DFT results

| Formula | Symmetry | System | expt. | Theory | Remark | Formation energy [eV/atom] |
|---|---|---|---|---|---|---|
| Ru$_3$WTi$_4$ | P4/mmm | - | - | OFR2 | - | -0.6 |
| TlKS | Pnma | - | - | rSCAN | doubtful: it includes the strain energy of another functional's geometry | -0.9 |
| PtCuCr$_6$ | Pm$\bar{3}$ | m/n superlattice, m = 1, n = 1 | - | hybrid DFT (HSE06) | doubtful: it includes the strain energy of another functional's geometry | 1.0 |
| CrB-type YGe | Cmcm | - | - | PET-MAD-S 1.6 (machine-learned potential) | - | -1.0 |
| RuSi2 | P4/mmm | - | RuSi2 (phase not stated): formation enthalpy = -16 kcal/mol (298 K) | DFT (r2SCAN) | - | -0.4 |
| Ca2Cu2AsSb | Pmma | - | - | PET-OMat-S (machine-learned potential) | - | -0.7 |
| alpha-ZrSi | - | - | formation enthalpy = -37 kcal/mol (FeB type, 298 K) | DFT (r2SCAN) | - | -1.0 |
| Cd$_3$Tl$_3$Zr | R$\bar{3}$m | m/n superlattice, m = 1, n = 1 | - | r²SCAN-L | doubtful: it includes the strain energy of another functional's geometry | 0.0 |
| HgAsP | I2$_1$2$_1$2$_1$ | - | - | DFT (PBEsol) | - | 0.1 |
| Pd2AlGa | P4/mmm | 1 + 1 superlattice | - | RPA@r²SCAN | - | -0.8 |
| Al$_2$Ru$_3$Ti | Cmmm | - | - | DFT (PBEsol) | - | -0.7 |
| Ba2La4FeCo | R3m | 1 + 1 superlattice | - | DFT (PBEsol) | - | 0.1 |
| PdLaGe$_2$Si | I4mm | - | - | WC | doubtful: it includes the strain energy of another functional's geometry | -0.8 |
| lithium niobate-type ZnGeO$_3$ | - | - | - | RPA@r²SCAN | - | -1.8 |
| PtAg3 | Pm-3m | - | - | PET-OMat-S (machine-learned potential) | - | 0.0 |
| LaCaTeSe | P4mm | m/n superlattice, m = 2, n = 2 | - | vdW-DF-cx | doubtful: it includes the strain energy of another functional's geometry | -1.8 |